Ba2InSe4 (P21/m); r²SCAN+rVV10; nearest neighbours (In–Se) 2.54 Å; nearest neighbours (Ba–Se) 3.28 Å
Mn3CoRh2As3 (Amm2); DFT (r2SCAN); nearest neighbours (Co–As) 2.32 Å; nearest neighbours (Rh–As) 2.45 Å; nearest neighbours (Mn–As) 2.57 Å
ordered Ta0.25Nb0.75Zn2 (P3m1); DFT (r2SCAN); nearest neighbours (Zn–Zn) 2.43 Å; nearest neighbours (Nb–Zn) 2.91 Å; nearest neighbours (Ta–Zn) 2.91 Å
C13H14ClN5 (P-1); r²SCAN+rVV10; nearest neighbours (C–H) 1.08 Å; nearest neighbours (C–N) 1.31 Å; nearest neighbours (C–Cl) 1.74 Å
Na3TmCl6 (R-3); r²SCAN+rVV10; nearest neighbours (Tm–Cl) 2.59 Å; nearest neighbours (Na–Cl) 2.72 Å
MgIn2 (Immm); DFT (r2SCAN); nearest neighbours (Mg–In) 3.19 Å
Rb3HBrCl (P21/m); r²SCAN+rVV10; nearest neighbours (Rb–H) 2.83 Å; nearest neighbours (Rb–Cl) 3.27 Å; nearest neighbours (Rb–Br) 3.45 Å
C26H24N6O8 (P-1); r²SCAN+rVV10; nearest neighbours (H–N) 1.04 Å; nearest neighbours (C–H) 1.08 Å; nearest neighbours (O–N) 1.23 Å; nearest neighbours (C–O) 1.26 Å; nearest neighbours (C–N) 1.32 Å; nearest neighbours (C–C) 1.39 Å